Formula; Space group; System; Functional; Remark; Result
GaAs; F4̄3m; tin on the gallium site at the undissociated screw dislocation, Burgers vector 1/2⟨110⟩, line along ⟨110⟩, core structure: glide set, reconstructed with a double period, one defect per 16.0 Å of line; DFT (r2SCAN); this method missed its lab check in Si; binding energy to the dislocation (positive if they attract, charge +1) 0.47 eV
SiC; P6₃mc; Si_C at the C core of the Frank partial bounding an intrinsic stacking fault, 4H polytype, Burgers vector 1/4[0001], line along ⟨11-20⟩, fault plane (0001), lowest core structure found, one defect per 12.3 Å of line; HSE06 on r2SCAN geometries; the same calculation in r2SCAN missed its lab check in Si; "binding energy to the dislocation (positive if they attract, charge 0) 4.21 eV; binding energy to the dislocation (positive if they attract, charge +1) 5.06 eV"
Si; Fd-3m; Cr on Si's site at the perfect screw dislocation, Burgers vector 1/2⟨110⟩, line along ⟨110⟩, core structure: glide set, reconstructed with a double period, one defect per 15.4 Å of line; HSE06 on r2SCAN geometries; the same calculation in r2SCAN missed its lab check; "binding energy to the dislocation (positive if they attract, Fermi level 0.22 eV above the valence band) 0.95 eV; binding energy to the dislocation (positive if they attract, Fermi level 0.95 eV above the valence band) 1.50 eV"
Ge; Fd-3m; Cr on Ge's site at the 30° Shockley partial, Burgers vector 1/6⟨112⟩, line along ⟨110⟩, glide plane (111), core structure: glide set, with its core atoms paired along the line, one defect per 16.1 Å of line; HSE06 on r2SCAN geometries; "the same calculation in r2SCAN missed its lab check in Si; an electronic state is unsure"; binding energy to the dislocation (positive if they attract, charge -1) 0.89 eV
Zr; P6₃/mmc; chromium on the zirconium site at the prism-plane a-type edge dislocation, Burgers vector 1/3⟨11-20⟩, line along [0001], glide plane (1-100), one defect per 10.2 Å of line; RPBE on PBEsol geometries; the same calculation in r2SCAN missed its lab check in other metals; binding energy to the dislocation (positive if they attract) 0.41 eV
BAs; F4̄3m; O substituting for As at the As core of a 30° Shockley partial, Burgers vector 1/6⟨112⟩, line along ⟨110⟩, glide plane (111), core structure: glide set, with its core atoms paired along the line, one defect per 13.5 Å of line; DFT (r2SCAN); "this method missed its lab check in Si; includes the potential of a charged line, which depends on the cell"; "binding energy to the dislocation (positive if they attract, Fermi level 0.11 eV above the valence band) 2.06 eV; binding energy to the dislocation (positive if they attract, Fermi level 0.7 eV above the valence band) 2.63 eV"
GaN; P6₃mc; Li_Ga at an (a+c)-type threading mixed dislocation, Burgers vector 1/3⟨11-23⟩, line along [0001], glide plane (1-100), lowest core structure found, one defect per 10.4 Å of line; HSE06 on r2SCAN geometries; "the same calculation in r2SCAN missed its lab check in Si; may not be converged with the cell's size; the clean core glided as it trapped holes"; "binding energy to the dislocation (positive if they attract, Fermi level 1 eV above the valence band) 3.96 eV; binding energy to the dislocation (positive if they attract, Fermi level 2.79 eV above the valence band) 1.90 eV"
Pt; Fm3̄m; S interstitial at the (1/2)⟨110⟩ dislocation of 60° character, Burgers vector 1/2⟨110⟩, line along ⟨110⟩, glide plane (111), one defect per 8.3 Å of line; DFT (PBEsol); the same calculation in r2SCAN missed its lab check in other metals; binding energy to the dislocation (positive if they attract) 3.32 eV